According to LDA, AlB7N6P2 (space group Pm) has a density of states within about 0.4 eV of the Fermi energy of 0.118 states/eV per atom.